First-principles data

Ta₂Ru₃IrAl₂ (P4mm) by DFT-PBEsol → lowest zone-center optical phonon frequency (negative if imaginary) 68.58 cm-1
YMn₂Ga₄ (I4/mmm) by PET-OMat-S (machine-learned potential) → lowest zone-center optical phonon frequency (negative if imaginary) 104.3 cm-1
MgCuP (P6̄2m) by DFT-PBEsol → lowest zone-center optical phonon frequency (negative if imaginary) 91.08 cm-1
ZrPtSi (P6₃mc) by PET-MAD-S 1.6 (machine-learned potential) → lowest zone-center optical phonon frequency (negative if imaginary) 100.7 cm-1
Ta₅Mo (P4/mmm) by EAM (force field) → lowest zone-center optical phonon frequency (negative if imaginary) 70.40 cm-1
Y₃RhIn₂Al₃ (P6̄2m) by DFT-PBEsol → lowest zone-center optical phonon frequency (negative if imaginary) 103.6 cm-1
AgAl₆ (R3̄m) by PET-MAD-S 1.6 (machine-learned potential) → lowest zone-center optical phonon frequency (negative if imaginary) 54.12 cm-1
LaRh₄Ge₂ (P4₂/mnm) by PET-OMAD-S (machine-learned potential) → lowest zone-center optical phonon frequency (negative if imaginary) 68.08 cm-1
ZrAuIn (P6̄2m) by PET-OMat-S (machine-learned potential) → lowest zone-center optical phonon frequency (negative if imaginary) 20.49 cm-1
CoAl₃ (P3̄m1) by EAM (force field) → lowest zone-center optical phonon frequency (negative if imaginary) 145.2 cm-1
FeZn₂ (Cmcm) by SevenNet-l3i5 (machine-learned potential) → lowest zone-center optical phonon frequency (negative if imaginary) 48.12 cm-1
SbAs2Se6 (C2/c) by PET-MAD-S 1.6 (machine-learned potential) → lowest zone-center optical phonon frequency (negative if imaginary) -41.14 cm-1
Ta₇Mo (R3̄m) by EAM (force field) → lowest zone-center optical phonon frequency (negative if imaginary) 82.40 cm-1
Rb₂CdCl₂Br₂ (I4/mmm) by DFT-PBEsol → lowest zone-center optical phonon frequency (negative if imaginary) 41.20 cm-1
Sc2Zn2O5 (P-3m1) by SevenNet-l3i5 (machine-learned potential) → lowest zone-center optical phonon frequency (negative if imaginary) 48.33 cm-1
Ta₃TiC₃Si (Cm) by PET-OMat-S (machine-learned potential) → lowest zone-center optical phonon frequency (negative if imaginary) 114.6 cm-1